First-principles data

SrRhAtO6 [P312] was studied in r2SCAN shifted to the HSE06 gap, where its refractive index at 589 nm (across c) equals 1.79 and its refractive index at 589 nm (along c) equals 2.00. Within DFT-r2SCAN, PuGa3 [R-3m] is found to have a mean Bader basin volume (Pu) of 21.2 Å³ and a mean Bader basin volume (Ga) of 18.8 Å³. LaMgSn [P63/mmc] was studied in DFT-r2SCAN, where its volume equals 29 Å³/atom. C16H10F4O2S2 [C2/c] was studied in r2SCAN+rVV10, where its mean Bader basin volume (C) equals 9.1 Å³, its mean Bader basin volume (H) equals 6.0 Å³, its mean Bader basin volume (O) equals 18.8 Å³, its mean Bader basin volume (S) equals 25.6 Å³ and its mean Bader basin volume (F) equals 15.8 Å³. Within DFT-r2SCAN, Mg2PdSi [P63/mmc] is found to have a colour CIELAB (L*) of 78, a colour CIELAB (a*) of -1, a colour CIELAB (b*) of 3 and a colour CIELAB (C*) of 3. K3Sm2HoTe6 [C2/m] was studied in r2SCAN+rVV10, where its energy of formation equals -1.7 eV/atom. CrTeSe4 [C2/m] was studied in r2SCAN+rVV10, where its nearest neighbours (Cr–Se) equals 2.53 Å and its nearest neighbours (Te–Se) equals 2.70 Å. CaBi5 [Cmmm] was studied in r2SCAN+rVV10, where its nearest neighbours (Ca–Bi) equals 3.32 Å and its nearest neighbours (Bi–Bi) equals 3.36 Å. La6C2O2N [C2/m] was studied in DFT-r2SCAN, where its elastic constant (C44) equals 44.0 GPa, its elastic constant (C55) equals 47.7 GPa, its elastic constant (C66) equals 49.2 GPa, its elastic constant (C15) equals -1.4 GPa, its elastic constant (C25) equals 1.5 GPa and its elastic constant (C35) equals 0.7 GPa. Within DFT-r2SCAN, phase II CsNO3 is found to have a bulk over shear modulus of 1.96, a longitudinal sound speed of 3.07 km/s, a transverse sound speed of 1.70 km/s, a mean sound speed of 1.89 km/s, a Debye temperature of 216 K and a minimum lattice thermal conductivity of 0.53 W/(m K). Within DFT-r2SCAN, (NH4)2NaRh(NO2)6 [Fm-3] is found to have a density of 2.51 g/cm³. AuGeSe [Pca21] was studied in DFT-r2SCAN, where its absorption of a small sphere in water (400 to 700 nm) equals 14 μm²/μm³ and its absorption of a small sphere in water (700 to 1350 nm) equals 5.0 μm²/μm³.